First-principles data

wurtzite ZnO with Li on 25% of the cation sites and In on 25% of the cation sites, stress-free, one quasi-random Zn24Li12In12O48 cell
functional: r2SCAN+rVV10
mean basal-plane Born effective charge of O (⊥ c): -2.01 e
average cc component of the Born effective charge tensor of O: -2.11 e

hexagonal wurtzite Zn0.67Mg0.33O having Li on 4.17% of its cation sites and compensating vacancies on 2.08% of its O sites, fully relaxed Zn30Mg16Li2O47 supercell, one special quasi-random structure
functional: r2SCAN+rVV10
mean basal-plane Born effective charge of O (⊥ c): -1.95 e
average cc component of the Born effective charge tensor of O: -2.01 e

wurtzite AlN with 2.08% Mg on the cation sublattice and 2.08% O on the anion sublattice, fully relaxed Al47MgN47O supercell, one special quasi-random structure
functional: r2SCAN+rVV10
mean basal-plane Born effective charge of O (⊥ c): -2.20 e
average cc component of the Born effective charge tensor of O: -2.49 e

hexagonal wurtzite Zn0.67Mg0.33O having Na on 4.17% of its cation sites and compensating vacancies on 2.08% of its O sites, fully relaxed Zn30Mg16Na2O47 supercell, one special quasi-random structure
functional: r2SCAN+rVV10
mean basal-plane Born effective charge of O (⊥ c): -1.95 e
average cc component of the Born effective charge tensor of O: -2.01 e